DFT (r2SCAN) predicts that hexagonal Ag1 Al1 [P63/mmc, No. 194] has a resistivity times mean free path, ρλ (mean over directions) of 10.46 10⁻¹⁶ Ω m², a resistivity times mean free path, ρλ (in the basal plane) of 9.976 10⁻¹⁶ Ω m², a resistivity times mean free path, ρλ (along c) of 11.60 10⁻¹⁶ Ω m², a Poisson's ratio (Hill average) of 0.353, a longitudinal speed of sound in a polycrystal of 4.644 km/s and a transverse speed of sound in a polycrystal of 2.213 km/s.

DFT (r2SCAN) gives HfNbC2 [P4/mmm] a resistivity times mean free path, ρλ (mean over directions) of 10.08 10⁻¹⁶ Ω m², a resistivity times mean free path, ρλ (in the basal plane) of 10.79 10⁻¹⁶ Ω m², a resistivity times mean free path, ρλ (along c) of 8.916 10⁻¹⁶ Ω m², a Poisson's ratio (Hill average) of 0.197, a longitudinal speed of sound in a polycrystal of 7.351 km/s and a transverse speed of sound in a polycrystal of 4.518 km/s.

DFT (PBEsol) gives rhombohedral Sb (under uniaxial strain of -1% in the [1-100] direction) a resistivity times mean free path, ρλ (mean over directions) of 78.38 10⁻¹⁶ Ω m², an energy relative to the unstrained cell of 0.598 meV/atom and a uniaxial stress, positive in tension of -0.620 GPa.

DFT (r2SCAN) predicts that tetragonal Cu1 Ru1 Ta2 [I4/mmm, No. 139] has a resistivity times mean free path, ρλ (mean over directions) of 8.429 10⁻¹⁶ Ω m², a resistivity times mean free path, ρλ (in the basal plane) of 8.396 10⁻¹⁶ Ω m², a resistivity times mean free path, ρλ (along c) of 8.495 10⁻¹⁶ Ω m² and a Poisson's ratio (Hill average) of 0.382.